Calculated properties

The band of the O-H stretch of weakly hydrogen-bonded OH bonded to two Al (3 modes per cell) at the reacting site before the step O-H* + O-HfCl3* → (O)2HfCl2* + HCl (earlier: HfCl4 binds at O-H and loses Cl as HCl) on hydroxylated α-Al<sub>2</sub>O<sub>3</sub>(0001) surface with 15.3 bridging OH groups per nm² (1.4 nm² per periodic cell) was studied in PBEsol (remark: not checked against measurements), where its infrared band strength per cell for out-of-plane polarisation equals 300 km/mol.
WOCl* on W(110) was studied in r²SCAN+rVV10//rev-vdW-DF2 (remark: the same calculation in rev-vdW-DF2 missed its lab check on binding energies), where its harmonic ΔG<sub>ads</sub> at 200 °C, 10 Pa equals -5.25 eV, its harmonic ΔG<sub>ads</sub> at 300 °C, 10 Pa equals -4.95 eV and its harmonic ΔG<sub>ads</sub> at 400 °C, 10 Pa equals -4.65 eV.
the bcc W(110) / 7 atomic planes of Ta-terminated rock-salt TaN(111) / bcc W(110) junction (listed from the bottom up, matched at 6:5:6 surface cells, strained by up to 1.3%, each crystal's close-packed rows turned from the last one's by 19° then 19°) was studied in r2SCAN (remark: an idealized interface), where its interlayer spacing between the TaN and the upper W equals 2.40 Å, its closest N-W approach between the TaN and the upper W equals 3.65 Å and its closest Ta-W approach between the TaN and the upper W equals 2.63 Å.
Within r2SCAN, an O atom (neighbours Ga at 1.84 Å (which has 4 O), Zn at 1.93 Å (4 O), In at 2.10 Å (3 O); 3.16 Å from the defect) at an O vacancy holding two H (charge +1; as one H on metal and a hydroxyl; the missing O was bonded to 2 In and 1 Ga; nearest metals Ga at 1.9 Å, In at 2.4 Å, In at 2.5 Å, Zn at 3.2 Å and Zn at 3.7 Å) in amorphous mixed oxide of indium, gallium and zinc in the atomic proportions 5:1:6 (remark: not checked against measurements; a learned potential made the glass; this form is never the stable one in HSE06) is found to have an isotropic ¹⁷O hyperfine constant a<sub>iso</sub> of -76.0 MHz, a ¹⁷O hyperfine coupling A<sub>xx</sub> (smallest-magnitude principal value) of -67.0 MHz, an intermediate-magnitude principal value of the ¹⁷O hyperfine tensor of -67.0 MHz and a largest-magnitude ¹⁷O A-tensor principal component of -95.0 MHz.
A Na<sub>In</sub> center in c-diindium trioxide (charge -1, spin 1/2, on the In site with 6 O at a mean 2.18 Å, about C1 symmetry, nucleus: O with 4 In at 2.13 to 2.25 Å, 2.69 Å from the atom with the most spin) was studied in HSE06 (remark: this charge is never the stable one), where its ¹⁷O A-tensor eigenvalue of smallest magnitude equals 5.30 MHz, its intermediate-magnitude principal value of the ¹⁷O hyperfine tensor equals 5.77 MHz, its ¹⁷O principal hyperfine coupling constant (largest in magnitude) equals -27.2 MHz and its core spin-polarisation contribution to A<sub>iso</sub>(¹⁷O) equals 9.13 MHz.
Within harmonic transition-state theory on optB88-vdW//rev-vdW-DF2, SiH<sub>4</sub>* + F* → SiH<sub>3</sub>* + HF* on Ru/Si-terminated CsCl-type RuSi(110) (remark: the same calculation in rev-vdW-DF2 missed its lab check on barriers) is found to have a log10 of the site-normalized forward rate constant in s⁻¹ at unit coverages, 200 °C of -1.0, a log10 of the site-normalized forward rate constant in s⁻¹ at unit coverages, 300 °C of 1.5, a log10 of the site-normalized forward rate constant in s⁻¹ at unit coverages, 400 °C of 3.3 and a lg(k<sub>rev</sub>/s⁻¹) at 300 °C, site-normalised, unit coverages of 8.3.
the reaction NbCl<sub>4</sub>(NCO)(g) → NbCl<sub>4</sub>(g) + NCO(g) was studied in ωB97M-V//ωB97X-D3(BJ) (remark: not checked against measurements), where its 0 K bond dissociation energy equals 2.97 eV.
Within DD-PBE0 on HSE06 geometries, the C<sub>Si</sub>-Cu<sub>i</sub> complex in quartz (silicon(IV) oxide) (P3<sub>2</sub>21) (charge +2, spin 1/2, about C1 symmetry, nucleus: Cu with 3 O at 1.80 to 2.14 Å and 1 Si at 2.61 Å, part of the defect and with the most spin) is found to have an atomic spin population (Voronoi partitioning) of 0.834 electrons.
A C<sub>O</sub> center in wurtzite zinc monoxide (P6<sub>3</sub>mc) (most favourable atomic arrangement for each defect charge) was studied in HSE06 (remark: not checked against measurements), where its ε(0/-1) − E<sub>VBM</sub> at ΔV/V = -1.5% (hydrostatic) equals 2.222 eV, its ε(0/-1) − E<sub>VBM</sub> at ΔV/V = +1.5% (hydrostatic) equals 2.228 eV, its thermodynamic transition level ε(0/-1) relative to the valence band maximum under +2% biaxial strain in the (001) plane equals 2.242 eV, its Fermi level above E<sub>V</sub> at which the stable charge state changes between 0 and -1, for the lowest-energy defect orientation at -1% strain under uniaxial stress along [100] equals 2.217 eV and its Fermi level above E<sub>V</sub> at which the stable charge state changes between 0 and -1, for the lowest-energy defect orientation at +1% strain under uniaxial stress along [100] equals 2.212 eV.
the gas-phase dissociation InMe2(NH2)⁺ → InMe2⁺ + NH2 was studied in ωB97M-V//ωB97X-D3(BJ) (remark: not checked against measurements), where its ΔE<sub>diss</sub>(0 K) equals 1.06 eV.
Within r²SCAN molecular dynamics, a recoiling O atom in HfO2 (monoclinic baddeleyite structure, axes a < b < c, β = 99°, bonded to 4 Hf, 192-atom cell at 0 K, kicked about 3° off [001], 50° from pointing at a bonded neighbour, on a line that passes 0.2 Å from the O atom 2.6 Å ahead) (remark: may be off, as a trajectory didn't conserve energy well) is found to have a highest kinetic energy reached by any atom except the primary knock-on atom after a recoil of 20.6 eV of 4.9 eV.
the gas-phase dissociation GaMe2(OH)⁺ → GaMe(OH) + CH3⁺ was studied in ωB97M-V//ωB97X-D3(BJ) (remark: not checked against measurements), where its ΔE<sub>diss</sub>(0 K) equals 3.77 eV.